DFT results

Q: What does r2SCAN meta-GGA give for Ge1 Sb1 Sc1 Se4 (R3m, No. 160)?
A: The DOS within ~0.4 eV of E$_F$ is 0.110 states/eV per atom.